Simulation summary

r2SCAN+rVV10 predicts that Eu4As2O in I4/mmm has a solar-weighted absorptance of an optically thick sample of 69 %, a luminous transmittance of a 10 nm thick film of 60 %, a spectral width of the indefinite-permittivity range of 0.00 eV and an average imaginary part of the interband relative permittivity (800–2500 nm) of 12.
r2SCAN+rVV10 gives rhombohedral CsUSe$_{2}$ in #166 a solar-weighted absorptance of an optically thick sample of 82 %, a luminous transmittance of a 10 nm thick film of 90 %, a spectral width of the indefinite-permittivity range of 0.00 eV and an average imaginary part of the interband relative permittivity (800–2500 nm) of 4.0.
r2SCAN+rVV10 predicts that Cu2HgSnTe4 in I-42m has a solar-weighted absorptance of an optically thick sample of 63 %, a luminous transmittance of a 10 nm thick film of 44 %, a spectral width of the indefinite-permittivity range of 0.00 eV and an average imaginary part of the interband relative permittivity (800–2500 nm) of 8.6.
r²SCAN gives Li4TaO5 in I4/m a solar-weighted absorptance of an optically thick sample of 78 %, a luminous transmittance of a 10 nm thick film of 94 %, a spectral width of the indefinite-permittivity range of 0.00 eV and an average imaginary part of the interband relative permittivity (800–2500 nm) of 7.0.
r²SCAN gives rhombohedral ScTaP$_{2}$ in #160 a solar-weighted absorptance of an optically thick sample of 50 %, a luminous transmittance of a 10 nm thick film of 25 %, a spectral width of the indefinite-permittivity range of 0.00 eV and an average imaginary part of the interband relative permittivity (800–2500 nm) of 19.
r²SCAN predicts that tetragonal Sr$_{2}$Sc$_{2}$Ge$_{2}$O in #139 has a solar-weighted absorptance of an optically thick sample of 59 %, a luminous transmittance of a 10 nm thick film of 38 %, a spectral width of the indefinite-permittivity range of 0.00 eV and an average imaginary part of the interband relative permittivity (800–2500 nm) of 13.
r²SCAN gives hexagonal LiAcSi in #194 a solar-weighted absorptance of an optically thick sample of 56 %, a luminous transmittance of a 10 nm thick film of 33 %, a spectral width of the indefinite-permittivity range of 0.00 eV and an average imaginary part of the interband relative permittivity (800–2500 nm) of 16.
r2SCAN+rVV10 predicts that sylvanite (AgAuTe$_{4}$) has a solar-weighted absorptance of an optically thick sample of 45 %, a luminous transmittance of a 10 nm thick film of 19 %, a spectral width of the indefinite-permittivity range of 0.00 eV and an average imaginary part of the interband relative permittivity (800–2500 nm) of 26.
r²SCAN gives SrMgSn in P-62m a solar-weighted absorptance of an optically thick sample of 46 %, a luminous transmittance of a 10 nm thick film of 18 %, a spectral width of the indefinite-permittivity range of 0.00 eV and an average imaginary part of the interband relative permittivity (800–2500 nm) of 6.1.
r2SCAN+rVV10 predicts that orthorhombic NiZrSnSe$_{3}$ in #63 has a solar-weighted absorptance of an optically thick sample of 56 %, a luminous transmittance of a 10 nm thick film of 29 %, a spectral width of the indefinite-permittivity range of 0.00 eV and an average imaginary part of the interband relative permittivity (800–2500 nm) of 5.7.
r2SCAN+rVV10 predicts that hexagonal Sr$_{2}$Au$_{2}$BiP in #187 has a solar-weighted absorptance of an optically thick sample of 57 %, a luminous transmittance of a 10 nm thick film of 23 %, a spectral width of the indefinite-permittivity range of 0.13 eV and an average imaginary part of the interband relative permittivity (800–2500 nm) of 7.8.
r²SCAN predicts that hexagonal YbCdSn in #189 has a solar-weighted absorptance of an optically thick sample of 45 %, a luminous transmittance of a 10 nm thick film of 14 %, a spectral width of the indefinite-permittivity range of 0.00 eV and an average imaginary part of the interband relative permittivity (800–2500 nm) of 24.
r²SCAN predicts that Ba3Mg4Ge4 in Immm has a solar-weighted absorptance of an optically thick sample of 50 %, a luminous transmittance of a 10 nm thick film of 16 %, a spectral width of the indefinite-permittivity range of 0.00 eV and an average imaginary part of the interband relative permittivity (800–2500 nm) of 7.9.
r²SCAN gives trigonal AgPd$_{2}$Se$_{3}$ in #164 a solar-weighted absorptance of an optically thick sample of 48 %, a luminous transmittance of a 10 nm thick film of 21 %, a spectral width of the indefinite-permittivity range of 0.00 eV and an average imaginary part of the interband relative permittivity (800–2500 nm) of 23.
r2SCAN+rVV10 predicts that orthorhombic LaAsSe in #62 has a solar-weighted absorptance of an optically thick sample of 63 %, a luminous transmittance of a 10 nm thick film of 42 %, a spectral width of the indefinite-permittivity range of 0.00 eV and an average imaginary part of the interband relative permittivity (800–2500 nm) of 7.7.
r²SCAN gives LiCrAsO in Pmma a solar-weighted absorptance of an optically thick sample of 66 %, a luminous transmittance of a 10 nm thick film of 48 %, a spectral width of the indefinite-permittivity range of 0.00 eV and an average imaginary part of the interband relative permittivity (800–2500 nm) of 9.2.
r²SCAN predicts that orthorhombic Hf$_{2}$As$_{2}$TeS in #44 has a solar-weighted absorptance of an optically thick sample of 54 %, a luminous transmittance of a 10 nm thick film of 37 %, a spectral width of the indefinite-permittivity range of 0.00 eV and an average imaginary part of the interband relative permittivity (800–2500 nm) of 23.
r²SCAN gives tetragonal Na$_{2}$Sc$_{2}$Sb$_{2}$O in #139 a solar-weighted absorptance of an optically thick sample of 68 %, a luminous transmittance of a 10 nm thick film of 54 %, a spectral width of the indefinite-permittivity range of 0.00 eV and an average imaginary part of the interband relative permittivity (800–2500 nm) of 6.2.
r2SCAN+rVV10 predicts that monoclinic La$_{5}$YP$_{6}$ in #12 has a solar-weighted absorptance of an optically thick sample of 66 %, a luminous transmittance of a 10 nm thick film of 47 %, a spectral width of the indefinite-permittivity range of 0.00 eV and an average imaginary part of the interband relative permittivity (800–2500 nm) of 9.3.
r²SCAN gives cubic PdPt$_{2}$Se$_{4}$ in #227 a solar-weighted absorptance of an optically thick sample of 48 %, a luminous transmittance of a 10 nm thick film of 23 % and an average imaginary part of the interband relative permittivity (800–2500 nm) of 20.
r²SCAN gives double perovskite Sr$_{2}$CeIrO$_{6}$ a solar-weighted absorptance of an optically thick sample of 79 %, a luminous transmittance of a 10 nm thick film of 77 %, a spectral width of the indefinite-permittivity range of 0.00 eV and an average imaginary part of the interband relative permittivity (800–2500 nm) of 3.3.
r²SCAN predicts that monoclinic ZnAs$_{4}$ in #14 has a solar-weighted absorptance of an optically thick sample of 57 %, a luminous transmittance of a 10 nm thick film of 25 %, a spectral width of the indefinite-permittivity range of 0.00 eV and an average imaginary part of the interband relative permittivity (800–2500 nm) of 4.4.
r²SCAN predicts that hexagonal CaAuAs in #194 has a solar-weighted absorptance of an optically thick sample of 57 %, a luminous transmittance of a 10 nm thick film of 22 %, a spectral width of the indefinite-permittivity range of 0.00 eV and an average imaginary part of the interband relative permittivity (800–2500 nm) of 9.0.
r²SCAN predicts that hexagonal SrCdSi in #194 has a solar-weighted absorptance of an optically thick sample of 50 %, a luminous transmittance of a 10 nm thick film of 21 %, a spectral width of the indefinite-permittivity range of 0.00 eV and an average imaginary part of the interband relative permittivity (800–2500 nm) of 8.6.
r2SCAN+rVV10 predicts that tetragonal Hg$_{2}$SeS in #115 has a solar-weighted absorptance of an optically thick sample of 71 %, a luminous transmittance of a 10 nm thick film of 52 %, a spectral width of the indefinite-permittivity range of 0.00 eV and an average imaginary part of the interband relative permittivity (800–2500 nm) of 4.0.
r2SCAN+rVV10 predicts that monoclinic Ra$_{3}$In$_{2}$Bi$_{4}$ in #12 has a solar-weighted absorptance of an optically thick sample of 57 %, a luminous transmittance of a 10 nm thick film of 31 %, a spectral width of the indefinite-permittivity range of 0.00 eV and an average imaginary part of the interband relative permittivity (800–2500 nm) of 12.
r²SCAN predicts that tetragonal CaScSn in #129 has a solar-weighted absorptance of an optically thick sample of 57 %, a luminous transmittance of a 10 nm thick film of 29 %, a spectral width of the indefinite-permittivity range of 0.00 eV and an average imaginary part of the interband relative permittivity (800–2500 nm) of 9.3.
r2SCAN+rVV10 gives rhombohedral SrCa$_{2}$N in #166 a solar-weighted absorptance of an optically thick sample of 58 %, a luminous transmittance of a 10 nm thick film of 63 %, a spectral width of the indefinite-permittivity range of 0.21 eV and an average imaginary part of the interband relative permittivity (800–2500 nm) of 11.
r2SCAN+rVV10 predicts that hexagonal lanthanum platinum bismuthide (LaPtBi) in #186 has a solar-weighted absorptance of an optically thick sample of 49 %, a luminous transmittance of a 10 nm thick film of 23 %, a spectral width of the indefinite-permittivity range of 0.00 eV and an average imaginary part of the interband relative permittivity (800–2500 nm) of 19.
r2SCAN+rVV10 gives tetragonal BaCaAs in #139 a solar-weighted absorptance of an optically thick sample of 70 %, a luminous transmittance of a 10 nm thick film of 54 %, a spectral width of the indefinite-permittivity range of 0.09 eV and an average imaginary part of the interband relative permittivity (800–2500 nm) of 4.0.
r2SCAN+rVV10 predicts that orthorhombic Nb$_{2}$NiSeS$_{4}$ in #63 has a solar-weighted absorptance of an optically thick sample of 61 %, a luminous transmittance of a 10 nm thick film of 38 %, a spectral width of the indefinite-permittivity range of 0.05 eV and an average imaginary part of the interband relative permittivity (800–2500 nm) of 9.1.
r²SCAN predicts that orthorhombic Cd$_{2}$OSe in #36 has a solar-weighted absorptance of an optically thick sample of 77 %, a luminous transmittance of a 10 nm thick film of 73 %, a spectral width of the indefinite-permittivity range of 0.00 eV and an average imaginary part of the interband relative permittivity (800–2500 nm) of 1.5.